Computed values

With MACE-MPA-0 (machine-learned potential), we obtain for Ni4GeSi3 (Pm) a formation energy of -0.46 eV per atom.
Calculations on BiInN2 (R-3m) with SCAN (remark: doubtful: it includes the strain energy of another functional's geometry) yield a formation energy of 0.59 eV per atom.
Calculations on Gd6Cd22Al (Fm-3m) with PBE+U yield a formation energy of -0.20 eV per atom.
Calculations on Pb2LaNbO6 (Pmm2) with MACE-MPA-0 (machine-learned potential) (remark: doubtful: it includes the strain energy of another functional's geometry) yield a formation energy of -2.32 eV per atom.
Calculations on TiWO5 (Pmc2_1) with r²SCAN+rVV10 (remark: doubtful: it includes the strain energy of another functional's geometry) yield a formation energy of -2.55 eV per atom.
Calculations on Sn3Si3C4Ge2 (P3m1) with r²SCAN (remark: doubtful: it includes the strain energy of another functional's geometry) yield a formation energy of 0.45 eV per atom.
With GGA-PBEsol, we obtain for VCoSi (F-43m) a formation energy of -0.61 eV per atom.
Calculations on Lu6AuIn (Pm-3) with LAK (remark: doubtful: it includes the strain energy of another functional's geometry) yield a formation energy of -0.21 eV per atom.